Formula; Space group; System; Method; Remark; Result
AgGa(Te1−xSx)2 (x = 0.625); I-42d; chemically disordered alloy; r²SCAN+rVV10; -; heat of formation -0.47 eV per atom
Ca2AlSbO6; P21/c; (001) surface, ending in 2 O over AlSb, from the bulk band edges; r2SCAN; -; E_vac − E_CBM 2.59 eV
Ca2Fe7O11; C2/m; (001) surface, ending in O over Fe, from the bulk band edges; r2SCAN; -; E_vac − E_CBM 4.58 eV
antiperovskite CuMn3N; Pm-3m; dilute oxygen-for-nitrogen substitution; r2SCAN; with a chemical potential of -1.2 eV for the replaced atom; solution enthalpy referenced to the pure solute element -2.44 eV
Cd3Se4Zn; P-43m; (110) face, outermost layer Se, subsurface 2 Cd, from the bulk band edges; HSE06; -; E_vac − E_CBM 4.56 eV
β-Ga2O3; C2/m; Hf on Ga's site next to Zn on Ga's site; HSE06; -; "binding energy (Fermi level at the host's own trapped hole's level, positive means attraction) -0.27 eV; binding energy (Fermi level in the middle of the gap, positive means attraction) 0.56 eV; binding energy (Fermi level at the conduction band minimum, positive means attraction) 0.56 eV; binding energy (neutral pair from neutral constituents, positive means attraction) 3.76 eV"
Sn3Ti5; P63/mcm; (0001) face, outermost layer a half layer of Ti, subsurface Ti3Sn3; r2SCAN; -; average surface stress (f_xx + f_yy)/2 (positive in tension) 1.7 N/m
BaGaIr2P; I4mm; (101) face, outermost layer P, subsurface Ir; r2SCAN; -; work function 4.49 eV
BaIn2O4; P21/c; (100) face, outermost layer O, subsurface BaIn; r2SCAN; -; average surface stress (f_xx + f_yy)/2 (positive in tension) 0.2 N/m
As2La4O3S6; Iba2; (010) face, outermost layer a half layer of O, subsurface LaS, from the bulk band edges; r2SCAN; -; IP 5.36 eV
GeS2; I-42d; sulfur interstitial; r²SCAN with HSE06 band edges; further charges may be stable; "zero-phonon transition energy for electron capture by the q = +1 defect 3.11 eV; lattice relaxation energy for electron capture by the +1 charge state 0.44 eV; mean phonon energy ħω for electron capture at q = +1 28 meV; lower-bound estimate of the Huang–Rhys parameter S for electron trapping in charge state +1 15.9; classical barrier for electron capture by multiphonon emission at a center of charge +1 4.05 eV; PL peak position for radiative electron capture by the +1 charge state 2.67 eV"
BiSb2Te4; R-3m; (10-11) face, outermost layer Sb, subsurface Te; r²SCAN+rVV10; -; surface energy γ 0.33 J/m2
Ba2HfO6Pt; Fm-3m; (110) face, outermost layer a half layer of O, subsurface Ba2PtHfO2, from the bulk band edges; r2SCAN; -; E_vac − E_CBM 3.73 eV
N2OSi2; Cmc21; gallium-for-silicon substitution, at the chemical potential limit most favorable to the defect; r²SCAN with HSE06 band edges; further charges may be stable; formation energy (E_F = E_g/2) 0.93 eV
Se5Te; C2; fluorine-for-selenium substitution, 4c site (0.11, 0.62, 0.82), most favorable growth conditions for this defect; r²SCAN+rVV10 with HSE06 band edges; -; formation energy (E_F = E_g/2) 1.27 eV
HfO8Sr6; Fm-3m; (210) face, outermost layer O, subsurface Sr2HfO2, from the bulk band edges; r2SCAN; -; IP 4.90 eV
AsGa; -; beryllium-for-gallium substitution complexed with a gallium vacancy defect; HSE06; "Be_Ga–v_Ga(0) can rearrange into a lower defect; the host may rearrange around Be_Ga–v_Ga(0); Be_Ga–v_Ga can rearrange into a lower defect"; "charge-state transition level (0/1−) referenced to the VBM 0.29 eV; charge-state transition level (0/1−) under the CBM 1.06 eV"
Ba3N7P3; P2/c; (001) face, outermost layer Ba, subsurface PN, from the bulk band edges; r2SCAN; -; E_vac − E_CBM 0.28 eV
C14 Co2Nb; P63/mmc; (10-10) face, outermost layer Nb2Co, subsurface 2 Co; r2SCAN; -; surface energy γ 2.60 J/m2
α-MoO3; -; niobium-for-molybdenum substitution; r²SCAN+rVV10 with HSE06 band edges; further charges may be stable; "charge-state transition level (3+/2+) referenced to the VBM 0.14 eV; charge-state transition level (3+/2+) under the CBM 3.13 eV; charge-state transition level (2+/0) referenced to the VBM 1.16 eV; charge-state transition level (2+/0) under the CBM 2.12 eV; charge-state transition level (0/1−) referenced to the VBM 1.17 eV; charge-state transition level (0/1−) under the CBM 2.10 eV"
B2BeC2; Pmmn; (010) face, outermost layer Be, subsurface B4C4; r2SCAN; -; surface energy γ 1.02 J/m2
sulvanite-type Cu3Te4V; -; neutral tellurium vacancy defect, μ_Te at the Te-rich limit; r²SCAN+rVV10; -; "formation energy of the unrelaxed defect 3.74 eV; total moment difference (final − initial) 0.0 μ_B"
15R-SZn; R3m; phosphorus-for-sulfur substitution, 3a site (0, 0, 0.32), most favorable growth conditions for the defect; r²SCAN with HSE06 band edges; further charges may be stable; "formation energy in the 0 charge state with the Fermi level at the valence band maximum 1.22 eV; formation energy in the -1 charge state with the Fermi level at the valence band maximum 2.30 eV"
Ba2ClF7Ni2; P21/m; (010) face, outermost layer a half layer of F, subsurface Ba2Ni2ClF; r²SCAN+U; -; m_loc of the uppermost Ni sites 1.71 μ_B
Ca2O7V2; C2/m; nickel-for-vanadium substitution; r²SCAN with HSE06 band edges; -; "charge-state transition level (1−/2−) referenced to the VBM 2.60 eV; charge-state transition level (1−/2−) under the CBM 2.17 eV; charge-state transition level (2−/3−) referenced to the VBM 4.51 eV; charge-state transition level (2−/3−) under the CBM 0.26 eV"
CsCl-type LaIn; Pm-3m; (111) surface, ending in half a plane of In over La; r2SCAN; -; vertical relaxation of surface indium (negative towards the centre of the slab) -0.37 Å
Ba2Sn; Pnma; boron-for-tin substitution; r²SCAN with HSE06 band edges; -; "charge-state transition level (2+/1+) referenced to the VBM 0.02 eV; charge-state transition level (2+/1+) under the CBM 0.35 eV"
Zn5SeS4; I-4m2; Se vacancy; r²SCAN with HSE06 band edges; -; spectral width of the emission at T = 300 K (h⁺ capture, initial q = +1) 0.58 eV
BO9Tb3W; P63; boron vacancy defect, at the chemical potential limit most favorable to the defect; r²SCAN with HSE06 band edges; further charges may be stable; formation energy (E_F = E_g/2) 3.17 eV
pyrite CuTe2; -; (100) face, outermost layer Te, subsurface Cu; r2SCAN; -; surface energy γ 0.18 J/m2
alpha-cristobalite GeO2; P41212; -; r²SCAN with HSE06 band edges; only lower bounds; n-type Fermi-level limit below the conduction band edge -0.41 eV
Heusler GeMnRh2; Fm-3m; neutral manganese vacancy defect, μ_Mn at the Mn-rich limit; r2SCAN; -; formation energy 0.85 eV